DFT results

With r2SCAN meta-GGA, we obtain for NbTaZr₂C₂N₂ (#7) (superlattice with 2/2 periodicity) a density of states within about 0.4 eV of the Fermi level of 0.297 states/eV per atom. With DFT (PBEsol), we obtain for AuLiMg₂ (#166) (superlattice with 2/2 periodicity) a density of states within about 0.4 eV of the Fermi level of 0.338 states/eV per atom. Calculations on Fe4Co (I4/m) with WC yield a density of states within about 0.4 eV of the Fermi level of 0.830 states/eV per atom, a spin polarisation near the Fermi level of 12.30 % and a largest spin moment on one atom of 2.413 μB. With DFT (PBEsol), we obtain for CoIr (P-6m2) (1 + 1 superlattice) (remark: not the ground state) a density of states within about 0.4 eV of the Fermi level of 1.313 states/eV per atom, a spin polarisation near the Fermi level of 5.57 %, a largest spin moment on one atom of 1.497 μB, a Drude plasma energy (in the basal plane) of 6.309 eV, a resistivity times mean free path, ρλ (mean over directions) of 5.123 10⁻¹⁶ Ω m² and a resistivity times mean free path, ρλ (in the basal plane) of 6.199 10⁻¹⁶ Ω m². With r2SCAN meta-GGA, we obtain for NiCoCuGe₂ (#6) (superlattice with 2/2 periodicity) a density of states within about 0.4 eV of the Fermi level of 0.516 states/eV per atom. Calculations on orthorhombic NiGe (Pnma) with DFT (PBE) yield a density of states within about 0.4 eV of the Fermi level of 0.335 states/eV per atom. Calculations on NbTaN₂ (#25) with LAK yield a density of states within about 0.4 eV of the Fermi level of 0.048 states/eV per atom. With r²SCAN+D3(BJ)-ATM, we obtain for HfSeTe (#12) a density of states within about 0.4 eV of the Fermi level of 0.123 states/eV per atom. With DFT (PBEsol), we obtain for Zn₂AgAuMg₂ (#187) a density of states within about 0.4 eV of the Fermi level of 0.279 states/eV per atom. Calculations on PdCoSbAs (#25) with DFT (PBEsol) yield a density of states within about 0.4 eV of the Fermi level of 0.607 states/eV per atom. Calculations on Co₂FeMn (#71) with r2SCAN meta-GGA yield a density of states within about 0.4 eV of the Fermi level of 0.569 states/eV per atom, a spin polarisation near the Fermi level of -42.71 % and a largest spin moment on one atom of 3.268 μB. With BLYP, we obtain for RhPdCu₆N₂ (#123) (superlattice with 1/1 periodicity) (remark: doubtful) a density of states within about 0.4 eV of the Fermi level of 0.454 states/eV per atom.